## AgCuNiSn (R3m)
DFT-r2SCAN results
atomic volume: 15.2 Å3/atom